r2SCAN+rVV10 run on a-SiCN:H with 39 at.% H (modeled as Si36N22C28H54), reaction Si-N + H2 → Si-H + H-N of one molecule with one Si-N bond, single representative site, d(Si–N) = 1.77 Å, attacked Si coordination: 1 N + 3 C, leaving N coordination: 3 Si, ∠Si–N–Si = 113° and 119° to the breaking bond (remark: the glass is a bond-switching model) finished: zero-point correction ΔE_ZPE for the intact molecule adjacent to the bond before reaction (vs. isolated molecule and pristine glass) = 0.03 eV, ZPVE contribution to the reaction energy ΔE_r (w.r.t. the gas-phase reactant and guest-free glass) = 0.25 eV
r2SCAN+rVV10 run on amorphous Si2N2O network, reaction Si-O + HCl → Si-Cl + H-O of one molecule with one Si-O bond, single site chosen for a low-energy TS and product: bond length 1.63 Å, Si under attack bound to 3 O and 1 N, departing O bound to 2 Si with a bond angle of 120° (remark: a learned potential made the glass) finished: zero-point correction ΔE_ZPE for the intact molecule adjacent to the bond before reaction (vs. isolated molecule and pristine glass) = 0.06 eV
r2SCAN+rVV10 run on organosilicate glass (SiCOH) with 25% of the bridging O atoms replaced by CH2 (Si32C16O48H32 supercell), reaction Si-O + HF → Si-F + H-O of one molecule with one Si-O bond, single typical site: bond length 1.62 Å, Si under attack with 4 O neighbors, departing O with 2 Si neighbors and a bond angle of 144° (remark: the glass is a bond-switching model) finished: zero-point correction ΔE_ZPE for the intact molecule adjacent to the bond before reaction (vs. isolated molecule and pristine glass) = 0.07 eV, ZPE correction to the barrier measured from the separated reactants (free gas and empty glass) = 0.03 eV, ZPVE contribution to the reaction energy ΔE_r (w.r.t. the gas-phase reactant and guest-free glass) = 0.12 eV
r2SCAN+rVV10 run on amorphous Hf2Si2O5N2 network, reaction Si-O + H2O → Si-OH + H-O of one molecule with one Si-O bond, single site chosen for a low-energy TS and product: bond length 1.62 Å, Si under attack bound to 3 O and 1 N, departing O bound to 2 Si with a bond angle of 132° (remark: a learned potential made the glass; other bonds change too; includes a lasting rearrangement of the glass) finished: zero-point correction ΔE_ZPE for the intact molecule adjacent to the bond before reaction (vs. isolated molecule and pristine glass) = 0.11 eV, ZPVE contribution to the reaction energy ΔE_r (w.r.t. the gas-phase reactant and guest-free glass) = 0.10 eV
r2SCAN+rVV10 run on organosilica glass (SiCOH) with Si:CH3 = 3:2 (model composition Si27C18O45H54), reaction Si-CH3 + HF → Si-F + CH4 of one molecule with one Si-CH3 bond, for one representative 1.84 Å Si–C bond, attacked Si coordinated by 3 O and 1 C, leaving C by 3 H and 1 Si, at 110°, 111° and 111° to the breaking bond (remark: the glass is a bond-switching model) finished: zero-point correction ΔE_ZPE for the intact molecule adjacent to the bond before reaction (vs. isolated molecule and pristine glass) = 0.08 eV, ZPE correction to the barrier measured from the separated reactants (free gas and empty glass) = -0.02 eV, ZPE of products minus ZPE of reactants (free gas and empty glass as reactants, by-product removed to the gas phase) = 0.04 eV
r2SCAN+rVV10 run on hydrogenated amorphous silicon carbonitride (SiCN:H) with 21% H (modelled as Si46N32C26H28), reaction Si-H + H2O → Si-OH + H2 of one molecule with one Si-H bond, at one 1.49 Å bond picked as typical, with the attacked Si bonded to 1 H, 1 N and 2 C, and the leaving H to 1 Si (remark: the glass is a bond-switching model; other bonds change too; this glass's gap and easiest reactions may be those of defects) finished: zero-point correction ΔE_ZPE for the intact molecule adjacent to the bond before reaction (vs. isolated molecule and pristine glass) = 0.10 eV, ZPE of products minus ZPE of reactants (free gas and empty glass as reactants, by-product removed to the gas phase) = -0.15 eV
r2SCAN+rVV10 run on a-SiOCN containing 11 at.% H (Si40O40N18C10H14 cell), reaction Si-C + H2 → Si-H + H-C of one molecule with one Si-C bond, at one 1.83 Å bond picked as typical, with the attacked Si bonded to 1 O, 1 N and 2 C, and the leaving C to 4 Si at angles of 105°, 107° and 117° to the bond (remark: the glass is a bond-switching model) finished: zero-point correction ΔE_ZPE for the intact molecule adjacent to the bond before reaction (vs. isolated molecule and pristine glass) = 0.04 eV, ZPVE contribution to the reaction energy ΔE_r (w.r.t. the gas-phase reactant and guest-free glass) = 0.25 eV
r2SCAN+rVV10 run on amorphous SiBCN with 8% H (modelled as Si28B24N54C8H10), reaction B-N + NH3 → B-NH2 + H-N of one molecule with one B-N bond, at one 1.58 Å bond picked as typical, with the attacked B bonded to 3 N, and the leaving N to 3 B and 1 Si at angles of 103°, 106° and 136° to the bond (remark: the glass is a bond-switching model; other bonds change too; this glass's gap and easiest reactions may be those of defects) finished: zero-point correction ΔE_ZPE for the intact molecule adjacent to the bond before reaction (vs. isolated molecule and pristine glass) = 0.17 eV, ZPVE contribution to the reaction energy ΔE_r (w.r.t. the gas-phase reactant and guest-free glass) = 0.23 eV